Computed values

half-Heusler ZrRhSb ((110) plane strained biaxially by +0.5%) was studied in HSE06, where its calculated Eg equals 1.50 eV. Al1 Hf2 Si2 (Immm) ((010) plane strained biaxially by -1.6%) was studied in HSE06, where its mean atomic volume equals 16.4 Å³ per atom. C1 Ti1 V2 (Cmcm) was studied in r2SCAN, where its mean atomic volume equals 11.5 Å³ per atom. Al3 Ga4 In1 Sb8 (R3m) was studied in HSE06, where its formation energy per atom equals -0.25 eV atom⁻¹. TiMnSb (P4/nmm) was studied in HSE06 (remark: without LO-TO splitting), where its highest Γ-point phonon frequency equals 340 cm⁻¹. VIr2Zn (P4/mmm) was studied in MACE-MPA-0 (machine-learned potential), where its formation energy per atom equals -0.40 eV atom⁻¹. Within PBEsol, C8 Pb1 Si7 (P-4m2) is found to have a bulk elastic modulus of 203 GPa. H1 In1 O1 S1 (P2_1/m) was studied in r2SCAN, where its average S nearest-neighbor distance equals 2.257 Å. RbCuTe (P-6m2) was studied in evGW0@r2SCAN, where its calculated Eg equals 1.36 eV. Within MS2, Ir1 Li1 Pb1 Zr1 (F-43m) (constrained to the LiZrIrSn lattice) is found to have a calculated smallest direct gap of 2.067 eV. Within HSE06, O3 Pt1 Sr1 (Imma) ((100) plane strained biaxially by -1%) is found to have a cell parameter a of 5.538 Å, a b-axis length of 7.784 Å, a lattice parameter c of 5.643 Å, a density of 9.030 g/cm3, a mean NN distance of 2.084 Å and a minimum first-shell distance around Pt of 2.009 Å. Within PBEsol, Al2 B1 Ga1 N4 (I-4) is found to have a formation energy per atom of -1.09 eV atom⁻¹.